With RPBE//rev-vdW-DF2, we obtain for MoOBr<sub>2</sub>* → MoBr<sub>2</sub>* + O* on the Si-terminated Mo<sub>5</sub>Si<sub>3</sub>(110) surface (remark: this method puts whole depositions too far uphill) a ΔE<sub>rxn</sub> (species adsorbed separately) of -0.67 eV. Calculations on the COH_ads → OH_ads + C<sub>ads</sub> step on Si-terminated TiSi<sub>2</sub>(111) with the C54 structure with rev-vdW-DF2 (remark: not checked against measurements; the surface itself rearranges) yield a ΔE<sub>rxn</sub> (species adsorbed separately) of -1.57 eV. With rev-vdW-DF2//r2SCAN+rVV10, we obtain for the reaction MoO2Cl2 → MoO2Cl* + Cl* at a full inhibitor layer of bis(dimethylamino)dimethylsilane (bound by SiMe2(NMe2)2 → SiC6H17N2* + ½ H2; 1.9 per nm²), less one molecule per cell, on clean Ru(0001) surface (1.57 nm² supercell) (remark: not checked against measurements) an energy of the adsorbed products relative to the separated reactants of -3.74 eV. With r2SCAN+rVV10//rev-vdW-DF2, we obtain for Al(C<sub>2</sub>H<sub>5</sub>)<sub>3</sub>(ads) + Ti(CH<sub>3</sub>)Cl<sub>3</sub>(ads) → Al(C<sub>2</sub>H<sub>5</sub>)<sub>3</sub>Cl(ads) + Ti(CH<sub>3</sub>)Cl<sub>2</sub>(ads) on Al-terminated γ-TiAl(110) (remark: this method puts whole depositions too far uphill; the energy of spin polarization is rev-vdW-DF2's; the slab's lower magnetic state isn't used) a ΔE<sub>rxn</sub> (species adsorbed separately) of 0.70 eV. Calculations on the reaction Hf(NMe2)4 → Hf(NMe2)3* + NMe2* (opening one of the surface's Si-N bonds; Hf(NMe2)4 = tetrakis(dimethylamido)hafnium) on amorphous Si<sub>3</sub>N<sub>4</sub> with F and NH surface densities of 4.3 and 4.3 nm⁻², respectively (1.16 nm² supercell) with ωB97M-V//r2SCAN+rVV10 (remark: not checked against measurements; its edge-sharing tetrahedra may be unusually reactive; one patch of a glass that a learned potential made; the slab has a lower form) yield an energy of the adsorbed products relative to the separated reactants of -1.53 eV. With r2SCAN+rVV10, we obtain for the reaction P=O + H2O → P(OH)-OH of one molecule with one P=O bond in B/P co-doped amorphous silica (3 B and 2 P per 14 Si, Si<sub>28</sub>B<sub>6</sub>P<sub>4</sub>O<sub>75</sub> supercell) (at one 1.45 Å bond picked as typical, with the attacked P bonded to O at 1.45, O at 1.57, O at 1.57 and O at 1.58 Å, and the double bond's O to P at 1.45 Å, the 1st of 2 such) (remark: this method missed its lab check on reaction energies; the glass is a bond-switching model) an energy of reaction from the separated gas molecule and glass, negative when energetically favored of -0.07 eV. Calculations on the surface reaction HCl_ads + O_ads → OH_ads + Cl_ads on Ir(111) with RPBE//rev-vdW-DF2 (remark: not checked against measurements) yield a ΔE<sub>rxn</sub> (species adsorbed separately) of -0.76 eV. With optB88-vdW//rev-vdW-DF2, we obtain for AlI<sub>2</sub>* → AlI* + I* on the Al-terminated Al<sub>3</sub>Ta(110) surface (remark: this method puts whole depositions too far uphill; the surface itself rearranges) a ΔE<sub>rxn</sub> (species adsorbed separately) of 0.34 eV.